| Compound | System | Theory | Remark | Result |
|---|---|---|---|---|
| amorphous SiO2 with 4.1 OH per nm² | reaction O-[C3H9Si]* + MoO2Cl2 → O-MoOCl2(O[C3H9Si])* at a full inhibitor layer of (diethylamino)trimethylsilane (bound by SiMe3(NEt2) + H* → SiC3H9* + C4H11N; 2.8 per nm²), 1.45 nm² cell | r2SCAN+rVV10 | one patch of a glass that a learned potential made; the slab has a lower form | reacting Si-O distance at the transition state (shorter of two) 1.95 Å; reacting Si-O distance at the transition state (longer of two) 2.01 Å; reacting Mo-O distance at the transition state 2.13 Å |
| amorphous Si3N4 with 4.3 NH2 and 4.3 NH per nm² | reaction N-[C2H6ClSi]* + MoO2Cl2 → N-MoOCl2(O[C2H6ClSi])* at a full inhibitor layer of dichlorodimethylsilane (bound by SiMe2Cl2 + H* → SiC2H6Cl* + HCl; 2.6 per nm²), 1.16 nm² cell | r2SCAN+rVV10 | an unconfirmed saddle; one patch of a glass that a learned potential made; the slab has a lower form | reacting Si-O distance at the transition state 1.73 Å; reacting Mo-N distance at the transition state 2.17 Å; reacting Si-N distance at the transition state 2.17 Å |
| amorphous Al2O3 surface with an OH density of 7.2 nm⁻² | reaction O-[C4H12NSi]* + MoO2Cl2 → O-MoOCl2(O[C4H12NSi])* at a full inhibitor layer of bis(dimethylamino)dimethylsilane (bound by SiMe2(NMe2)2 + H* → SiC4H12N* + C2H7N; 1.8 per nm²), less one molecule per cell,, 1.11 nm² surface unit cell | r2SCAN+rVV10 | an unconfirmed saddle; one patch of a glass that a learned potential made; other bonds change too; the slab has a lower form | reacting Si-O distance at the transition state (shorter of two) 1.71 Å; reacting Si-O distance at the transition state (longer of two) 2.17 Å; reacting Mo-O distance at the transition state 1.86 Å |
| hydroxylated ZrO2(-111) in the monoclinic phase, with 4.5 bridging OH/nm² | reaction O-[C4H12NSi]* + MoO2Cl2 → O-MoOCl2(O[C4H12NSi])* at a full inhibitor layer of bis(dimethylamino)dimethylsilane (bound by SiMe2(NMe2)2 + H* → SiC4H12N* + C2H7N; 2.3 per nm²), 1.33 nm² surface unit cell | r2SCAN+rVV10 | the reference layer relaxed to a lower form | reacting Si-O distance at the transition state (shorter of two) 1.79 Å; reacting Si-O distance at the transition state (longer of two) 1.94 Å; reacting Mo-O distance at the transition state 2.00 Å |
| Si(100)-(2×1):OH,H (one pair per dimer, OH confined to one side of the dimer row) | reaction O-[C3H9Si]* + MoO2Cl2 → O-MoOCl2(O[C3H9Si])* at a full inhibitor layer of (dimethylamino)trimethylsilane (bound by SiMe3(NMe2) + H* → SiC3H9* + C2H7N; 3.4 per nm²), less one molecule per cell,, 1.18 nm² surface unit cell | r2SCAN+rVV10 | - | reacting Si-O distance at the transition state (shorter of two) 1.95 Å; reacting Si-O distance at the transition state (longer of two) 2.02 Å; reacting Mo-O distance at the transition state 2.14 Å |
| amorphous TiO2 surface with an OH density of 4.1 nm⁻² | reaction O-[C4H12NSi]* + MoO2Cl2 → O-MoOCl2(O[C4H12NSi])* at a full inhibitor layer of bis(dimethylamino)dimethylsilane (bound by SiMe2(NMe2)2 + H* → SiC4H12N* + C2H7N; 2.0 per nm²), 1.46 nm² surface unit cell | r2SCAN+rVV10 | one patch of a glass that a learned potential made | reacting Si-O distance at the transition state (shorter of two) 1.79 Å; reacting Si-O distance at the transition state (longer of two) 1.96 Å; reacting Mo-O distance at the transition state 1.98 Å |